First-principles data

When a Cl atom (in Cl3Ti; bonded to Ti, and to Ge of the surface) of the adsorbed product of the step TiCl4 → TiCl3* + Cl* on clean Ge(100)-p(2×2) with buckled dimers (at a coverage of 0.78/nm²) is calculated with PBEsol ΔSCF on r2SCAN+rVV10 geometries (remark: its lab check passed, but had no case like this; the product may have lower forms), the BE(Cl 2p3/2) relative to E_vac of the surface prior to adsorption (single-line experimental calibration) is 203.98 eV.

We ran r2SCAN+rVV10//rev-vdW-DF2 on cleavage of hydrogen from surface-bound CH2CNH, with CH2CN and H both staying adsorbed, on NiAl(100) terminated by aluminum (remark: the same calculation in rev-vdW-DF2 missed its lab check) and found that its reaction barrier measured from the adsorbed reactant is 1.54 eV and its transition-state energy referenced to the vapor-phase reactant is -2.14 eV.

When the protolytic elimination of CH4 from Pt(CH3O)(CH3)(CO)2 + CH3OH to form Pt(CH3O)2(CO)2 in the gas phase is calculated with transition-state theory with Eckart tunneling on PBE0-D3(BJ)//ωB97X-D3(BJ) (remark: the same calculation in ωB97M-V missed its lab check on rates), the log10 k_HPL at 100 °C (k in cm³/molecule/s) is -39.2, the log10 k_HPL at 200 °C (k in cm³/molecule/s) is -34.2, the log10 k_HPL at 300 °C (k in cm³/molecule/s) is -30.7 and the log10 k_HPL at 400 °C (k in cm³/molecule/s) is -28.3.

When amorphous ZrSiO4 with one added Ir atom (defect charge +1, energetically preferred site of each cell, arithmetic mean over cells) is calculated with r2SCAN meta-GGA (remark: a learned potential made the glass), the electrons lost by Ir according to Bader charge analysis is 0.52 e and the total magnetic moment is 0.0 μB.

We ran r2SCAN+rVV10 on a surface O atom (bonded to H and Si, and to Ni of the adsorbate; donating an H bond to O; 0.3 Å below the adsorbate-free surface's top heavy atom) beside the adsorbed product of the step O-Ni(C5H5)* + HCOOH → O-Ni(O2CH)* + CpH (earlier: NiCp2 binds at O-H and loses Cp as CpH) on α-cristobalite SiO2(101) with 4.9 single silanols per nm² (coverage 0.61 per nm²) (remark: the product may have lower forms) and found that its O-H bond distance is 0.98 angstrom, its O-Si bond distance is 1.67 angstrom, its surface–adsorbate O–Ni bond length is 2.07 angstrom and its d(H···O) of the donated H-bond is 2.08 angstrom.

We ran DFT (PBEsol) on the band of the symmetric N-H stretch of NH2 bonded to Hf (2 modes per cell) at the reacting site after the step N-H* + N-Hf(NH2)3* → (N)2Hf(NH2)2* + NH3 (earlier: HfCl4 binds at N-H and loses Cl as HCl, then NH3 replaces the grafted group's Cl with NH2, releasing HCl (three times)) on saturated AlN(10-10) with one Al–NH2 bond per topmost Al and one N–H bond per topmost N (in-plane cell area of 0.9 nm²) (remark: the product may have lower forms) and found that its intensity-weighted mean harmonic frequency is 3385 1/cm.

When an O atom (bonded to 2 In, 1 Ga and 1 Zn; 2.37 Å from the defect) at an O vacancy holding one H (charge -1; as H on metal; the missing O was bonded to 3 In and 1 Zn; nearest metals Zn at 1.7 Å, In at 1.9 Å, In at 2.0 Å, In at 2.4 Å and Ga at 3.7 Å) in amorphous In-Ga-Zn oxide (In:Ga:Zn = 2:1:1) is calculated with r2SCAN meta-GGA (remark: not checked against measurements; a learned potential made the glass; it may ionize in a larger cell; metals trap two of the electrons, and in HSE06 such forms are almost never as stable as charge +1; without the cell's charged background, about 0.2 eV higher per unit of positive charge; with the core hole its sign may differ), the initial-state O 1s core-level binding energy shift relative to the O average in the defect-free film is 0.20 eV and the initial-state chemical shift of the O 1s XPS binding energy from the same atom's defect-free value is -0.19 eV.

We ran optB88-vdW//rev-vdW-DF2 on OH* → H* + O* on Ir(100) (remark: not checked against measurements) and found that its reaction energy E_rxn, non-interacting separate adsorbates is 0.04 eV.

We ran DD-PBE0 on HSE06 geometries on Ti on Hf's site next to interstitial H in HfZrO4 (Pc) (polar orthorhombic phase, Hf and Zr in alternate (001) planes, charge 0, spin 1/2, about C1 symmetry, nucleus: O with 1 Ti at 2.08 Å, 2 Zr at 2.12 to 2.23 Å and 1 Hf at 2.22 Å, 2.08 Å from the atom with the most spin) and found that its ¹⁷O Fermi contact term is 2.44 MHz, its anisotropic part b of the ¹⁷O hyperfine interaction (A∥ = a_iso + 2b) is -1.62 MHz, its ¹⁷O quadrupolar coupling constant CQ is -1.38 MHz and its Voronoi spin population of the atom is 0.007 electrons.

We ran harmonic transition-state theory on rev-vdW-DF2 on cleavage of hydrogen from surface-bound CH2NH2, with CHNH2 and H both staying adsorbed, on Mo5Si3(110) terminated by silicon (remark: this method missed its lab check on barriers) and found that its log10 of the forward rate coefficient in s⁻¹ at 200 °C is 4.5, its log10 of the forward rate coefficient in s⁻¹ at 300 °C is 5.8, its log10 of the forward rate coefficient in s⁻¹ at 400 °C is 6.8 and its base-10 logarithm of the per-site reverse rate constant in s⁻¹ at 300 °C and unit coverages is 5.3.

When the gas-phase reaction Sc(Me-amd)3 → Sc(CH3NC(CH2)NCH3)(Me-amd) + HMe-amd (HMe-amd: N,N'-dimethylacetamidine, Me-amd: N,N'-dimethylacetamidinate) is calculated with transition-state theory on ωB97M-V//PBE0-D3(BJ) with Lindemann falloff (remark: this method missed its lab check on main-group rates; the saddle lies below the separated products), the log10 of an upper bound on the rate constant in s⁻¹ at 300 °C, in 100 Pa of N2 is -6.6.

When the etch step *OH + *OH → *O + H2O(g) (H2O forming from OH and a neighbouring OH; once the site has reacted with 2 HF) on bare amorphous Al2O3 (at a site with one O that starts bonded to H at 0.97, Al at 1.86 and Al at 1.87 Å, whose 0.97 Å bond breaks, 1.11 nm² cell) is calculated with rev-vdW-DF2//r2SCAN+rVV10 (remark: not checked against measurements; includes a rearrangement after desorption; one patch of a glass that a learned potential made), the desorption energy of the gas-phase product is 0.53 eV.

When the gas-phase ion-pair formation e⁻ + P(SiMe3)Cl2 → PCl2⁻ + SiMe3⁺ + e⁻ is calculated with CCSD(T)//ωB97X-D3(BJ) (remark: not checked against measurements), the thermochemical threshold Eth(0 K) is 7.55 eV.

When the band of the O-H stretch of weakly hydrogen-bonded OH bonded to Ga (one mode per cell) at the reacting site after the step O-H* + SiMe3(NMe2) → O-SiMe3* + HNMe2 on GaAs(110), with one OH on each top Ga and one H on each top As (1.4 nm² cell) is calculated with DFT (PBEsol) (remark: not checked against measurements; the product may have lower forms), the infrared intensity per cell for polarization perpendicular to the surface is 48 km/mol.

We ran r2SCAN meta-GGA on Cl_i in a-In-Ga-Zn-O (In:Ga:Zn = 2:3:1) (mean across sites, EF at CBM, reservoir ½Cl2) (remark: a learned potential made the glass; not checked against measurements) and found that its E^f (q = -1) is -0.83 eV.

When a surface Ga atom (bonded to 3 O, and to N of the adsorbate; 1.4 Å below the adsorbate-free surface's top heavy atom) beside the adsorbed product of the step O-H* + O-Zr(C5H5)(NMe2)2* → (O)2Zr(C5H5)(NMe2)* + HNMe2 (earlier: ZrCp(NMe2)3 binds at O-H and loses NMe2 as HNMe2) on amorphous InGaZnO4 with 6.9 OH per nm² (coverage 0.86 per nm²) is calculated with HSE06 ΔSCF on r2SCAN+rVV10 geometries (remark: its lab check passed, but had no case like this; one small patch, and a learned potential made the glass; the surface is metastable, as it has a lower form; its calibration, in a metal, may not carry over; the product may have lower forms), the BE(Ga 2p3/2) relative to E_vac of the surface prior to adsorption (single-line experimental calibration) is 1122.89 eV.

We ran r2SCAN with HSE06 band edges on Si_i in InAlP2 (P-4m2, #115) (chemical potentials referenced to the elemental phases) (remark: a lower state may be missing; not checked against measurements) and found that its E_form (EF at midgap) is 3.80 eV and its preferred defect charge q with the electron chemical potential at mid-gap is 2 e.

When a C atom (in C2H5N; bonded to 3 H and N) of the adsorbed product of the step NMe2* → MeN=CH2* + H* (earlier: NMe2 is adsorbed alone) on bare (0001)-oriented cobalt surface (at a coverage of 1.19/nm²) is calculated with PBEsol ΔSCF on r2SCAN+rVV10 geometries (remark: not checked against measurements; the product may have lower forms), the core-level C 1s binding-energy shift (relative to C bonded to 3 H and N in gaseous HNMe2, after adding the adsorbate-free surface's work function) is -0.93 eV.

We ran r2SCAN+rVV10 on the initially bare TiO2-terminated tetragonal SrTiO3(001) surface with 2 Cl in place of each of 2.5 O per nm² (surface area of 1.21 nm² per cell) and found that its highest occupied state of the slab's upper half relative to the vacuum level is -7.90 eV and its E_CBM − E_vac for the slab's top half is -5.59 eV.

We ran HSE06 ΔSCF on r2SCAN+rVV10 geometries on a C atom (bonded to 3 H and C; C-C 1.53 Å) of intact adsorbed GaEt3 on clean β-Si3N4(0001) slab (at a coverage of 0.67/nm²) (remark: not checked against measurements; the surface is metastable, as it has a lower form; partly dissociated, with a bond stretched by over 18%; at best metastable, as a reacted form is lower) and found that its C 1s core-level shift (CLS) referenced to the C atom with 3 H and one C as neighbors in an isolated GaEt3 molecule is 0.37 eV.

When vacancy-mediated Au diffusion in MoP (P-6m2, #187) (on the P sublattice, in a pair with one P vacancy) is calculated with optB86b-vdW on r2SCAN geometries (remark: the same calculation in r2SCAN missed its lab check), the Q at fixed vacancy concentration is 1.67 eV.

We ran PBEsol ΔSCF on HSE06 geometries on an O atom (bonded to 3 Al at 1.79 to 1.82 Å; 5.3 Å into the amorphous Al2O3 from the interface) in a stack of amorphous Al2O3 on amorphous In3GaZn2O8 (remark: atoms' shifts narrowly missed their lab check; one small model of the interface) and found that its O 1s binding energy shift relative to the average inside the amorphous Al2O3 is 0.04 eV, its initial-state (IS) term of the O 1s core-level shift (CLS) with the mean line inside the amorphous Al2O3 taken as zero is 0.01 eV and its ΔBE(O 1s) from final-state screening (vs. a-Al2O3 interior average) is 0.03 eV.

When an O atom (bonded to 4 Zn; 2.49 Å from the defect) at an O vacancy with one H 2.1 Å away (charge -1; as H on metal; the missing O was bonded to 1 Ga and 2 Zn; the metals nearest to the vacant site are Ga at 1.5 Å, Zn at 1.6 Å, Zn at 1.9 Å, Ga at 3.3 Å and Zn at 3.4 Å) in amorphous In-Ga-Zn oxide (In:Ga:Zn = 1:1:4) is calculated with HSE06 on r2SCAN geometries (remark: such values missed their lab check; a learned potential made the glass; it may ionize in a larger cell; metals trap two of the electrons, and in HSE06 such forms are almost never as stable as charge +1; the sign means little, as η is near 1), the ¹⁷O quadrupolar coupling constant C_Q is -2.22 MHz.

When the transfer of one hydrogen atom from CH3CH(CH3)OH* to the surface, leaving CH3CH(CH2)OH*, on Rh(111) initially covered with 1.9 EtCp groups/nm² (in-plane cell area 1.57 nm²) is calculated with RPBE//rev-vdW-DF2 (remark: any barrier to entering the layer is left out), the transition-state energy referenced to the vapor-phase reactant is 1.08 eV.